{"compound": "CH3O adsorbed on Rh(211) precovered with 1.7 acac per nm²", "system": "1.78 nm² cell, acac: acetylacetonate", "method": "rev-vdW-DF2", "shortest bond from adsorbate O to surface Rh [Å]": 2.06, "C-H bond length within the adsorbate [Å]": 1.10, "C-O bond length within the adsorbate [Å]": 1.43}